Computed values

We ran HSE06 on Ga on Si's site next to interstitial Ni in diamond cubic Si in Fd-3m (charge 0, spin 1/2, about Cs symmetry, nucleus: Si with 4 Si at 2.34 to 2.36 Å, 4.47 Å from the atom with the most spin, mean of 2 alike) and found that its atomic spin population (Voronoi partitioning) is 0.016 electrons, its site-projected net spin of s character (PAW sphere) is 0.001 electrons, its atomic p spin population ρp (PAW sphere) is 0.005 electrons and its d-projected spin magnetization within the atom's PAW sphere is 0.002 electrons.

When Mg incorporated on the Si sublattice paired with antisite Si on the C sublattice in 4H-SiC (4H polytype, charge +1, spin 1/2, on the hexagonal site of Si and the quasi-cubic site of C, about Cs symmetry, nucleus: Si with 4 C at 1.88 to 1.89 Å, 5.0 Å from the atom with the most spin, mean of 2 alike) is calculated with r²SCAN on HSE06 geometries (remark: this charge is never the stable one), the atomic spin population (Voronoi partitioning) is 0.014 electrons.

When Mn on Zr's site in monoclinic ZrO2 in P21/c (charge 0, spin 3/2, about C1 symmetry, nucleus: Zr with 7 O at 2.04 to 2.26 Å, 3.12 Å from the atom with the most spin) is calculated with PBEsol on HSE06 geometries, the atomic spin population (Voronoi partitioning) is 0.006 electrons.

When Nb incorporated on the Hf sublattice paired with the N interstitial in monoclinic HfO2 in No. 14 (charge -1, spin 1/2, about C1 symmetry, nucleus: Hf with 7 O at 2.03 to 2.27 Å, 3.95 Å from the atom with the most spin) is calculated with PBEsol on HSE06 geometries (remark: this charge is never the stable one), the atomic spin population (Voronoi partitioning) is 0.007 electrons.